{"compound": "ZnGa2GeO6", "space_group": "P-3m1", "method": "HSE06+D3(BJ)", "m_e* [m_0]": 0.36}
{"compound": "Br₂PtS", "space_group": "P2₁/m", "system": "-2% isotropic strain within the (100) plane", "method": "LDA", "volume [A^3/atom]": 22.1}
{"compound": "MoO₈V₂", "space_group": "Cmm2", "system": "-2.25% [010] uniaxial strain, lateral dimensions fixed", "method": "GW (G₀W₀@HSE06)", "calculated bandgap [eV]": 2.70}
{"compound": "C₃N₆Y₂", "space_group": "C2/m", "system": "+1.2% isotropic strain within the (001) plane", "method": "HSE06", "calculated bandgap [eV]": 3.65}
{"compound": "Y2TeSeF2", "space_group": "C2/m", "method": "LDA", "remark": "doubtful", "m_e* [m_0]": 0.47}
{"compound": "InGa2AlP3Sb", "space_group": "Cm", "method": "GFN1-xTB (tight binding)", "polycrystalline shear modulus in the Voigt-Reuss-Hill approximation [GPa]": 28.10, "E_VRH [GPa]": 73.92, "ω_max(Γ) of the simulation cell [1/cm]": 389.6, "Voigt-Reuss-Hill Poisson ratio ν_VRH": 0.315, "hardness (Vickers, empirical estimate) [GPa]": 4.243, "aggregate compressional wave velocity V_P [km s⁻¹]": 4.912}
{"compound": "NbSi", "space_group": "Cmcm", "method": "r²SCAN", "lattice parameter along the a axis [Å]": 3.512, "unit cell dimension b [Å]": 9.405, "c-axis length [Å]": 3.717, "mass per unit volume [g/cm³]": 6.546, "nearest-neighbor distance averaged over all atoms [Å]": 2.503, "smallest separation between any niobium atom and another atom [Å]": 2.621}
{"compound": "NbRu₆Si₄W", "space_group": "I4/mmm", "system": "ε_[001] = -0.5%, uniaxial", "method": "GGA-PBEsol", "remark": "without LO-TO splitting", "highest phonon wavenumber at q = 0 (without LO–TO splitting) [1/cm]": 421}
{"compound": "Al₂GaSb₃", "space_group": "I4̄m2", "system": "at p = 1 GPa", "method": "r²SCAN", "volume [A^3/atom]": 28.8}
{"compound": "Al₂CuPt₂Ru", "space_group": "P4̄m2", "method": "r²SCAN", "calculated bandgap [eV]": 0.00}
{"compound": "TaMoSi2As2", "space_group": "P4mm", "method": "r²SCAN", "(ρλ)_c [10⁻¹⁶ Ω m²]": 29.11}
{"compound": "manganese hexafluorotitanate", "space_group": "Fm3̄m", "system": "ε_[111] = -2%, uniaxial", "method": "DD-RSH-CAM", "largest on-site spin moment [μB]": 4.565}